First-principles data

Task: estimate the r2SCAN ΔSCF on r2SCAN+rVV10 geometries result for a surface Al atom (bonded to H and 3 N; 0.1 Å above the adsorbate-free surface's top heavy atom) beside reacted SiH3(NMe2) (split into C2H8NSi (on Al and N) and H (on Al)) on clean AlN(10-10) (adsorption density 1.08 nm⁻²) (remark: its lab check passed, but had no case like this; its calibration, in a metal, may not carry over; other products may be lower).
Answer: core-level Al 2p3/2 binding energy (from the vacuum level of the adsorbate-free surface, calibrated to one measured line) 78.04 eV

Q: What does DFT (r2SCAN) give for one impact of a neutral 25 eV Ar atom on fluorinated monoclinic HfO2(-111), with 18.3 F per nm² (incident at 55° from the normal, on a line that passes 1.61 Å from F 1.2 Å above the top and 1.79 Å from F 0.3 Å above the top, slab at 0 K, at the moment of the greatest force on the projectile) (remark: not checked against measurements; one trajectory, not a mean)?
A: The potential energy (relative to the slab at rest and the projectile far away) is 9.37 eV.

Task: estimate the PBE0-D3(BJ)/SMD//B3LYP-D4 result for the transformation of NH<sub>2</sub>OH plus SiH<sub>3</sub>(GeH<sub>3</sub>) into SiH<sub>2</sub>(GeH<sub>3</sub>)(ONH<sub>2</sub>) plus H<sub>2</sub> under aqueous conditions (1 mol dm⁻³ in pure water, undissociated forms, no explicit solvent) (remark: checked against only a few measurements).
Answer: Gibbs energy of reaction at 25 °C -32.2 kJ/mol

Task: estimate the PBEsol ΔSCF on r2SCAN+rVV10 geometries result for a surface O atom (bonded to H and Si, and to Sr of the adsorbate; 0.4 Å below the adsorbate-free surface's top heavy atom) beside intact adsorbed SrCp2 on α-cristobalite SiO2(101) with 4.9 single silanols per nm² (coverage 0.61 per nm²) (remark: its lab check passed, but had no case like this).
Answer: core-level O 1s binding energy (from the vacuum level of the adsorbate-free surface, calibrated to one measured line) 537.70 eV and core-level O 1s binding-energy shift (relative to the substrate's own line) -0.24 eV

Task: estimate the HSE06//r2SCAN+rVV10 result for fluorinated α-Al2O3(0001), with 15.3 bridging F per nm², after adsorbing 4.4 HF per nm² (1.37 nm² cell) (remark: a rebuilt layer, which a real surface needn't reach).
Answer: shift of the vacuum level from the unmodified surface (against the potential deep in the slab) 0.19 eV

Q: What does DFT (r2SCAN) give for antisite C on the Si sublattice next to F incorporated on the C sublattice in 4H-SiC in P6<sub>3</sub>mc (4H polytype, charge +2, Cs symmetry, local vibrational mode: the 2nd highest of 3, mostly of atoms other than the defect's C and F, in a phonon gap)?
A: The share of the mode's kinetic energy (on a C 1.57 Å from the defect's C, the highest in share of 3 such) is 0.23, the share of the mode's kinetic energy (on a nearby C, the higher in share of 2 such) is 0.21, the share of the mode's kinetic energy (on a C 1.57 Å from the defect's C, the 2nd highest in share of 3 such) is 0.13, the share of the mode's kinetic energy (on a nearby C, the lower in share of 2 such) is 0.09 and the share of the mode's kinetic energy (on a C 1.57 Å from the defect's C, the 3rd highest in share of 3 such) is 0.02.

Task: estimate the r2SCAN + T-matrix and Boltzmann transport result for Mn incorporated on the Ga sublattice in alpha-Ga<sub>2</sub>O<sub>3</sub> in R-3c (charge state +1, 3 unpaired electrons, free-carrier scattering neglected, defect concentration 1 × 10²⁰ cm⁻³, T = 300 K, RTA) (remark: this method missed its lab check on dopants that give free carriers; the defect's scattering is probably a little low; leaves out scattering by the defect's spin or reorientation).
Answer: phonon frequency (below which 50% of the heat is carried) 2.6 THz and phonon mean free path (below which 50% of the heat is carried) 68 nm

Task: estimate the ωB97M-V//r2SCAN+rVV10 result for the etch step (*Ge)2(*GeH)Ge(SH) + HCl(g) → (*Ge)(*GeH)GeCl(SH) + *GeH (HCl breaking the Ge-Ge back bond) on SH,H-co-terminated Ge(100)-(2×1), one SH and one H per dimer, with same-side placement of every SH in the row (initial geometry of the site Ge: Ge–S 2.26 Å, Ge–Ge 2.45, 2.46 and 2.50 Å, 1.28 nm² in-plane cell) (remark: not checked against measurements).
Answer: adsorption energy before reaction (negative if bound) -0.23 eV, reaction energy (from the separated reactants to the product) 0.42 eV and reaction energy (from the separated reactants to the product, at the best site found) 0.31 eV

Task: estimate the r2SCAN+rVV10 result for an orthorhombic (Pca2_1) Hf<sub>0.5</sub>Zr<sub>0.5</sub>O<sub>2</sub>(111) ferroelectric capacitor with Ru(0001) electrodes at zero bias (6 cation planes thick, ordered alloy, hcp Ru strained to fit the film, abrupt single-domain model, polarization counted from cubic fluorite, with Al in place of the metal of the electrode's first plane at its top interface, at the bottom electrode) (remark: this method missed its lab check; includes any change in the interface's bonding).
Answer: change in the electron barrier on polarization switching (pointing away from the electrode minus toward it) -0.31 eV and effective screening length -0.038 Å

Q: What does RPBE//rev-vdW-DF2 give for the reaction O3* → O2* + O* on Ir(111) precovered with 2.5 Me-amd per nm² (1.61 nm² cell, Me-amd: N,N'-dimethylacetamidinate) (remark: no saddle was found on the path)?
A: The energy of the proposed path's top relative to the gas-phase reactant is -2.04 eV.

Q: What does rev-vdW-DF2 give for CH<sub>3</sub>OH* → CH<sub>3</sub>* + OH* on the Mo(110) surface with 2.3 (Cp) nm⁻² preadsorbed (simulation cell of 1.75 nm² in the surface plane)?
A: The C-O distance in the transition state (breaking bond) is 2.09 Å, the magnitude of the transition state's imaginary frequency (rigid slab) is 409 cm-1, the net Bader charge on the adsorbate in the transition state is -0.48 e and the zero-point correction to the forward barrier is -0.16 eV.

Task: estimate the optB88-vdW//rev-vdW-DF2 result for the reaction Ru(acac)2(CO)2* → Ru(acac)2(CO)* + CO* on Ru(10-15) precovered with 10.6 B per nm² (1.69 nm² cell, acac: acetylacetonate) (remark: the same calculation in rev-vdW-DF2 missed its lab check on clean surfaces' barriers; the surface itself rearranges; the search may have missed a lower arrangement of the layer; DFT didn't follow the whole path).
Answer: activation barrier from the adsorbed reactant 0.77 eV and energy of the transition state relative to the gas-phase reactant -2.09 eV